Calculated properties

tetragonal Al₂NiCo (space group P4/mmm, #123), (110) face, slab thickness = 8.2 Å by PBE -> electronic density of states near the Fermi level (within about 0.2 eV) 0.534 states/eV per atom, spin polarization near E_F 8.44 %, largest single-site spin moment (m_max) 0.361 μ_B
Ag (space group Fm-3m), (001) surface, 14.2 Å film by PBE -> electronic density of states near the Fermi level (within about 0.2 eV) 0.241 states/eV per atom
monoclinic NiPtFe₂ (space group C2/m, #12), (010) face, slab thickness = 5.4 Å by PBE -> electronic density of states near the Fermi level (within about 0.2 eV) 0.958 states/eV per atom, spin polarization near E_F -62.19 %, largest single-site spin moment (m_max) 3.005 μ_B
hcp Sc (space group P6₃/mmc, #194), (0001) face, slab thickness = 15.3 Å by LDA -> electronic density of states near the Fermi level (within about 0.2 eV) 2.310 states/eV per atom
HfMoN2 (space group P-6m2), (11-20) surface, 7.3 Å film by PBEsol -> electronic density of states near the Fermi level (within about 0.2 eV) 0.551 states/eV per atom
MgAu, slab cut parallel to the (110) plane, approximately 9 Å thick by PBEsol -> electronic density of states near the Fermi level (within about 0.2 eV) 0.332 states/eV per atom
hexagonal SiC (space group P6₃/mmc, #194), (101̄0) face, slab thickness = 12.5 Å by PW91 -> electronic density of states near the Fermi level (within about 0.2 eV) 0.377 states/eV per atom
orthorhombic TaB (space group Cmcm, #63) by PBE -> electronic density of states near the Fermi level (within about 0.2 eV) 0.213 states/eV per atom, mean Fermi speed 6.273 10⁵ m/s
cubic Rh (space group Fm3̄m, #225), (110) face, slab thickness = 8.0 Å by r²SCAN -> electronic density of states near the Fermi level (within about 0.2 eV) 1.482 states/eV per atom
W2MoGeSi5 (space group Cm) by PBEsol -> electronic density of states near the Fermi level (within about 0.2 eV) 0.095 states/eV per atom
monoclinic VTiTa₂C₄ (space group C2/m, #12), (010) face, slab thickness = 7.7 Å by PBEsol -> electronic density of states near the Fermi level (within about 0.2 eV) 0.427 states/eV per atom
CuAl2-type In₂Ag by PW91 -> electronic density of states near the Fermi level (within about 0.2 eV) 0.398 states/eV per atom
orthorhombic PdPtGe₂ (space group Pmn2₁, #31), (010) face, slab thickness = 17.2 Å by PBE -> electronic density of states near the Fermi level (within about 0.2 eV) 0.385 states/eV per atom
B33 NiZr by LDA -> electronic density of states near the Fermi level (within about 0.2 eV) 0.683 states/eV per atom, mean Fermi speed 3.117 10⁵ m/s
monoclinic ZrHfCN (space group P2₁/m, #11), (010) face, slab thickness = 9.7 Å by PBE -> electronic density of states near the Fermi level (within about 0.2 eV) 0.371 states/eV per atom
monoclinic WP₂, (100) face, slab thickness = 7.4 Å by PBEsol -> electronic density of states near the Fermi level (within about 0.2 eV) 0.500 states/eV per atom